When CH3CH(CH3)CH2C(CH3)CH3 adsorbed on Ru(10-15) is calculated with r²SCAN+rVV10//rev-vdW-DF2 (remark: the same calculation in rev-vdW-DF2 missed its lab check), the formation energy (against CH4(g) and H2(g)) is 3.31 eV. We ran optB88-vdW//rev-vdW-DF2 on Al(CH3)3Br* on Mo(110) (remark: the same calculation in rev-vdW-DF2 missed its lab check; an adsorbate has partly split; a pose with a barely broken bond is lower; some starts fell apart, so it may be short-lived) and found that its formation energy (against Al(s), HBr(g), CH4(g) and H2(g)) is -1.26 eV.